DFT results

When NbPd2Zn in P4/mmm is calculated with r2SCAN, the bulk modulus is 183 GPa.
When Cr5Rh6Pt in Immm is calculated with r2SCAN, the bulk modulus is 201 GPa.
When PdSr6Zn5 in Cmmm is calculated with r2SCAN, the bulk modulus is 31 GPa.
When In2Pd3Pt3 in Pmmm is calculated with r2SCAN, the bulk modulus is 188 GPa.